Simulation summary

- SiMe3(NHSiMe3) adsorbed on bare Co(0001), coverage 0.68 per nm², reacted: split into Si2C5H16N (on Co) and CH3 (on Co), 1 Si-C bond opened: r2SCAN+rVV10 (remark: this method missed its lab check; other products may be lower) reactive adsorption energy from the gas (negative if exothermic) -1.79 eV
- adsorbed HfBr₄ on bare W(110), coverage 0.88 per nm², reacted: split into HfBr2 (on W) and 2 × Br (on W), 2 Br-Hf bonds opened: r2SCAN+rVV10 (remark: this method missed its lab check; other products may be lower) reactive adsorption energy from the gas (negative if exothermic) -3.89 eV
- MeSO3H adsorbed on Si(100)-(2×1), with one OH and one H on each dimer, and every OH on the same side of the row, coverage 0.85 per nm², reacted: split into CH4SO2 (unbound) and O (on Si), 1 S-O bond opened: RPBE-D3//r2SCAN+rVV10 (remark: not checked against measurements; other products may be lower) reactive adsorption energy from the gas (negative if exothermic) -2.25 eV
- SiMe3(OEt) adsorbed on Mo(110), with half a layer of O in threefold hollows (2×1), coverage 0.89 per nm², reacted: split into SiC3H9 (on O) and C2H5O (on Mo), 1 Si-O bond opened: r2SCAN+rVV10 (remark: not checked against measurements; other products may be lower) reactive adsorption energy from the gas (negative if exothermic) -2.11 eV